Calculated properties

compound; space group; system; method; maximum distance from Se to its first-shell neighbors [Å]; average transverse strain [%]
ordered W0.75Mo0.25SSe; Pm; uniaxial strain ∥ [010]: +0.75%; PBE+D3(BJ); 2.541; -0.128